atomic chlorine on Co(0001) precovered with a monolayer of H at fcc hollow sites, 1.19 adsorbates per nm²
functional: vdW-DF2
minimum Cl-Co distance between adsorbate Cl and surface Co: 2.51 Å